{"compound": "SrZrPb2O7", "space_group": "C2", "method": "MS2", "theoretical band gap [eV]": 0.92}
{"compound": "zirconium tantalum carbide (ZrTa2C)", "space_group": "Cmmm, No. 65", "system": "under biaxial strain of -1% in the (001) plane", "method": "r2SCAN+SOC", "theoretical band gap [eV]": 0.00}
{"compound": "indium gallium arsenide (In3Ga5As8)", "space_group": "R3m, No. 160", "method": "PBE0-1/3+SOC", "theoretical band gap [eV]": 1.54}
{"compound": "In2Al4P3As3", "space_group": "P3m1, No. 156", "system": "at the lattice parameters of Ga2Al4P3As3", "method": "r2SCANh", "theoretical band gap [eV]": 2.16}
{"compound": "CaGeTe2", "space_group": "R-3m", "system": "at 4 GPa", "method": "mTASK", "theoretical band gap [eV]": 1.85}
{"compound": "zinc mercury tin oxide (ZnHgSn2O6)", "space_group": "R3, No. 146", "method": "QSGW", "theoretical band gap [eV]": 2.92}
{"compound": "cesium aluminum gallium fluoride (Cs2AlGaF8)", "space_group": "I4/mmm, No. 139", "method": "HSE06", "theoretical band gap [eV]": 8.52}
{"compound": "gallium niobium fluoride (GaNbF6)", "space_group": "Fm-3m, No. 225", "method": "DD-r2SCANH", "theoretical band gap [eV]": 7.21}
{"compound": "BaGa2B2O7", "space_group": "R32, No. 155", "method": "r2SCAN", "theoretical band gap [eV]": 4.55}
{"compound": "CaSnF6", "space_group": "P312", "method": "r2SCAN+D3(BJ)", "theoretical band gap [eV]": 6.60}
{"compound": "sodium cadmium tin sulfide (Na2CdSnS4)", "space_group": "I-4, No. 82", "system": "+3.38% [110]/[001] shear strain", "method": "HISS", "theoretical band gap [eV]": 3.48}
{"compound": "monoclinic silver carbonate", "method": "LDA", "theoretical band gap [eV]": 0.53, "experimental value": "band gap = 2.5 eV (monoclinic)"}
{"compound": "mercury zinc selenide (HgZnSe2)", "space_group": "P3m1, No. 156", "method": "r2SCAN", "remark": "doubtful: the gap is so narrow that the bands may be crossed or inverted", "theoretical band gap [eV]": 0.13}
{"compound": "aluminum tungsten oxide (Al2WO6)", "space_group": "P-31m, No. 162", "system": "under biaxial strain of -1.2% in the (0001) plane", "method": "LDA", "theoretical band gap [eV]": 2.32}
{"compound": "PdCu5", "space_group": "P-62m", "system": "on the lattice of PdZn5", "method": "HSE03", "theoretical band gap [eV]": 0.00}
{"compound": "Cs2La2ZnCdSe6", "space_group": "Amm2, No. 38", "system": "at the lattice parameters of Cs2La2ZnCdTe6", "method": "WC", "theoretical band gap [eV]": 1.99}
{"compound": "Ti6Ga2BC", "space_group": "C2/m", "method": "HSE12", "theoretical band gap [eV]": 0.00}
{"compound": "SrSc2O4", "space_group": "Ama2", "system": "+1% biaxial strain in the (010) plane", "method": "HISS", "theoretical band gap [eV]": 5.73}
{"compound": "greenockite (cadmium sulphide)", "method": "LDA", "theoretical band gap [eV]": 1.24, "experimental value": "band gap = 2.42 eV (hexagonal)"}
{"compound": "Sc4Al2CN", "space_group": "P-3m1, No. 164", "method": "r2SCAN", "theoretical band gap [eV]": 0.00}
{"compound": "BeZn3Se4", "space_group": "Pm", "system": "+2.4% biaxial strain in the (010) plane", "method": "HSE06", "theoretical band gap [eV]": 2.58}
{"compound": "indium gallium phosphide (InGaP2)", "space_group": "P3m1, No. 156", "system": "-1.5% uniaxial strain parallel to [1-100]", "method": "LDA", "theoretical band gap [eV]": 0.60, "experimental value": "unstrained Ga0.5In0.5P (alloy, F-43m): band gap = 1.9 eV (298 K, direct, random alloy (disordered Ga/In))"}
{"compound": "In2Al3PAs4", "space_group": "I-4m2", "system": "at 4 GPa", "method": "CAM-B3LYP", "theoretical band gap [eV]": 4.60}
{"compound": "lanthanum platinum palladium phosphide (La2PtPdP2)", "space_group": "P-6m2, No. 187", "system": "under biaxial strain of -1% in the (0001) plane", "method": "HSE06", "theoretical band gap [eV]": 0.00}